1. InGa2AlO6 (No. 146): DFT-PBEsol cell parameter a 5.069 Å, c 13.59 Å
2. CoPt2NiSi4 (No. 6), Al_Ni defect, 1 out of 4: DFT-r2SCAN energy of substitution 1.94 eV
3. wurtzite MgTe, (11-20)-oriented surface, 9.1 Å thick film: DFT-r2SCAN ionization potential (IP) 6.20 eV
4. CaZnBiF (No. 129), (100)-oriented surface, 6.3 Å thick film: DFT-r2SCAN surface energy σ 0.52 J m⁻²
5. Ni (Fm-3m), Mn substituting for Ni, 1 in 27: DFT-PBEsol energy of substitution -0.34 eV
6. Sn3Si11C2 (No. 8): DFT-PBE atomic volume 20.2 Å³ per atom
7. MgCdHgTe3 (No. 44): DFT-PBEsol atomic volume 34.1 Å³ per atom
8. HfO2, thin film exposing the (001) face, with a thickness of about 8 Å: RPBE CBM depth below vacuum 1.88 eV